When the silver self-interstitial in monoclinic Ag2CO3 (reservoirs: phases into which the host would decompose) is calculated with r2SCAN with HSE06 band edges (remark: further charges may be stable), the formation energy at the VBM for charge state +1 is 0.80 eV.
When a nitrogen dopant on an oxygen site in antipolar orthorhombic HfO2 (Wyckoff position 8c at (0.13, 0.71, 0.37), growth conditions giving the defect its lowest formation energy) is calculated with r2SCAN with HSE06 band edges, the formation energy at the VBM for charge state +3 is -2.50 eV, the formation energy at the VBM for charge state +2 is -1.11 eV, the formation energy at the VBM for charge state 0 is 2.25 eV and the formation energy at the VBM for charge state -1 is 4.63 eV.
We ran r2SCAN with HSE06 band edges on a nitrogen dopant on an oxygen site in CaFe2O4-type SrY2O4 (Wyckoff position 4c at (0.29, 0.25, 0.82), growth conditions giving the defect its lowest formation energy) (remark: further charges may be stable) and found that its formation energy at the VBM for charge state +1 is 1.05 eV.
We ran r2SCAN+rVV10 with HSE06 band edges on a tantalum dopant on a tungsten site in WOF4 (I4, tetragonal) (growth conditions giving the lowest defect formation energy) (remark: further charges may be stable) and found that its formation energy at the VBM for charge state 0 is 2.52 eV and its formation energy at the VBM for charge state -1 is 5.12 eV.
We ran r2SCAN with HSE06 band edges on an indium dopant on a zinc site in AgZnAlF6 (P-31c, trigonal) (growth conditions giving the lowest defect formation energy) (remark: further charges may be stable) and found that its formation energy at the VBM for charge state +1 is -0.72 eV.
When the barium self-interstitial in BaBi2O6 (P-31m, trigonal) (reservoirs: phases into which the host would decompose) is calculated with r2SCAN with HSE06 band edges (remark: further charges may be stable), the formation energy at the VBM for charge state +2 is -2.40 eV.
When a barium-on-palladium antisite in BaPdTeO6 (P312, trigonal) (reservoirs: phases into which the host would decompose) is calculated with r2SCAN with HSE06 band edges (remark: further charges may be stable), the formation energy at the VBM for charge state -1 is 6.53 eV and the formation energy at the VBM for charge state -2 is 8.21 eV.
When Cl on O's site in baddeleyite-type TiO2 (P21/c) (site 4e at 0.44 0.18 0.65, in the growth that favours it most) is calculated with r2SCAN with HSE06 band edges (remark: further charges may be stable), the formation energy at the VBM for charge state +1 is -0.15 eV.
We ran r2SCAN with HSE06 band edges on an oxygen-site vacancy in wadsleyite (Mg2SiO4) (site 4e, (x, y, z) = (0, 0.25, 0.78), μ limit with the lowest defect E_form) (remark: further charges may be stable) and found that its formation energy at the VBM for charge state +2 is -4.28 eV, its formation energy at the VBM for charge state +1 is -1.52 eV and its formation energy at the VBM for charge state 0 is 2.75 eV.
We ran r2SCAN with HSE06 band edges on an iron dopant on a gallium site in tetragonal double perovskite Sr2GaSbO6 (growth conditions giving the lowest defect formation energy) and found that its formation energy at the VBM for charge state +2 is -2.07 eV, its formation energy at the VBM for charge state +1 is -1.11 eV and its formation energy at the VBM for charge state 0 is 0.04 eV.
When an iron dopant on a zinc site in ilmenite-type ZnTiO3 (growth conditions giving the lowest defect formation energy) is calculated with r2SCAN with HSE06 band edges (remark: further charges may be stable), the formation energy at the VBM for charge state 0 is 0.27 eV.
When V on Sb's site in SbO2F (Cc) (in equilibrium with the phases into which the crystal would decompose) is calculated with r2SCAN with HSE06 band edges, the formation energy at the VBM for charge state 0 is 0.25 eV.
When Sn on Ba's site in BaSnSi3O9 (P-6c2) (in the growth that favours it most) is calculated with r2SCAN with HSE06 band edges (remark: further charges may be stable), the formation energy at the VBM for charge state 0 is 1.07 eV.
When a molybdenum dopant on a vanadium site in Sr2BiV3O11 (P-1, triclinic) (2i site at (0.14, 0.11, 0.84), under the growth conditions most favorable for the defect) is calculated with r2SCAN with HSE06 band edges (remark: further charges may be stable), the formation energy at the VBM for charge state +1 is -2.12 eV.
We ran r2SCAN with HSE06 band edges on a fluorine dopant on an oxygen site in La3ONS2 (C2/m, monoclinic) (growth conditions giving the lowest defect formation energy) (remark: further charges may be stable) and found that its formation energy at the VBM for charge state 0 is 0.29 eV.
We ran r2SCAN with HSE06 band edges on a tin dopant on a bismuth site in BiB3O6 (Pca21, orthorhombic) (growth conditions giving the lowest defect formation energy) and found that its formation energy at the VBM for charge state +1 is -0.70 eV.
When a europium dopant on a calcium site in CaMgGe2O6 (C2/c, monoclinic) (growth conditions giving the lowest defect formation energy) is calculated with r2SCAN with HSE06 band edges, the formation energy at the VBM for charge state 0 is 0.15 eV.
When an antimony dopant on a tin site in YSnF7 (P21/c, monoclinic) (growth conditions giving the lowest defect formation energy) is calculated with r2SCAN with HSE06 band edges, the formation energy at the VBM for charge state 0 is 1.16 eV.
When a manganese dopant on a copper site in CuGa3As2Se2 (P-4m2, tetragonal) (growth conditions giving the lowest defect formation energy) is calculated with r2SCAN with HSE06 band edges (remark: further charges may be stable), the formation energy at the VBM for charge state +1 is -0.27 eV.
When the silicon self-interstitial in BaSi(PO4)2 (C2/m, monoclinic) (growth conditions giving the lowest defect formation energy) is calculated with r2SCAN with HSE06 band edges, the formation energy at the VBM for charge state +2 is -0.42 eV.
We ran r2SCAN with HSE06 band edges on a barium-on-gold antisite in BaAu2O4 (I41/a, tetragonal) (reservoirs: phases into which the host would decompose) and found that its formation energy at the VBM for charge state -1 is 3.76 eV.
When a calcium-site vacancy in CaSc2TiO6 (R3, rhombohedral) (growth conditions giving the lowest defect formation energy) is calculated with r2SCAN with HSE06 band edges, the formation energy at the VBM for charge state +2 is 0.52 eV.
When the aluminum self-interstitial in GaAl2P3 (Cc, monoclinic) (growth conditions giving the lowest defect formation energy) is calculated with r2SCAN with HSE06 band edges (remark: further charges may be stable), the formation energy at the VBM for charge state +1 is 1.71 eV.
When a chlorine dopant on an oxygen site in ordered Mg0.5Cd0.5O (R-3m, rhombohedral) (growth conditions giving the lowest defect formation energy) is calculated with r2SCAN with HSE06 band edges (remark: further charges may be stable), the formation energy at the VBM for charge state +1 is -0.24 eV.